Calculated properties

compound	space group	system	functional	remark	CBM effective mass [m_0]
tetragonal Ru2Ge3	P-4c2, No. 116	-	PBEsol	-	1.91
tetragonal AuAsO4	I-4, No. 82	-	r²SCAN+D3(BJ)	-	1.98
rhombohedral Zn3Mg2Se4Te	R3m, No. 160	-	WC	-	0.12
monoclinic PbMgBr4	P2/m, No. 10	atomically thin sheet, 1 layer	HISS	-	0.38
InAl2P2Sb	I-4m2	-	mBEEF	-	0.26
tetragonal ZnHgCd2S4	I-42m, No. 121	-	HSE06	-	0.15
monoclinic CdMgZn2S3Se	Pm, No. 6	-	TASK	-	0.25
rhombohedral SrS2O6	R3, No. 146	-	TASK	-	2.14
monoclinic Cd2Mg2SeTe3	Pm, No. 6	-	PBEsol	-	0.13
orthorhombic PbSn2TeO4Br2	Amm2, No. 38	-	r²SCAN	-	0.55
orthorhombic MgBaS2	Pnma, No. 62	-	HISS+SOC	-	0.48
monoclinic CsIBr	Cm, No. 8	-	mTASK	doubtful	2.67
orthorhombic SnNaBr3	Cmc21, No. 36	atomically thin sheet, 2 layers	r²SCAN+rVV10	-	0.41
tetragonal SnZnTl2Se4	I-42m, No. 121	-	r²SCAN	-	0.40
rhombohedral Al2B3P4As	R3m, No. 160	-	r²SCAN+D4	-	0.40
rhombohedral MgCaSbI	R-3m, No. 166	atomically thin sheet, 2 layers	HSE06+D3	-	0.25
rhombohedral ordered Mg0.2Cd0.8S	R3m, No. 160	-	LDA	-	0.13
orthorhombic InCrSe3	Cmc21, No. 36	-	r²SCAN+rVV10	-	0.80
orthorhombic CdAg2SiS2Se2	Fmm2, No. 42	-	PBEsol	-	0.11
monoclinic Mg3Se2S	Pm, No. 6	-	r²SCAN+rVV10	-	0.23
monoclinic Bi2ScSbSe6	Cm, No. 8	atomically thin sheet, 2 layers	rVV10	-	0.22
tetragonal SnCdNaKS4	I-4, No. 82	-	r²SCAN	-	0.32
orthorhombic ZrF4	Ccce, No. 68	-	r²SCAN+D3(BJ)-ATM	doubtful	3.49
Mg2Ga2AlVS6Se2	Cm	-	r²SCAN	-	0.84